First-principles data

| Compound | Space group | Method | Pd–Ge nearest-neighbor distance [Å] | Mn–Pd nearest-neighbor distance [Å] | Pd–Pd nearest-neighbor distance [Å] |
|---|---|---|---|---|---|
| tetragonal Pd$_5$MnGe | P4/mmm | r2SCAN | 2.49 | 2.78 | 2.78 |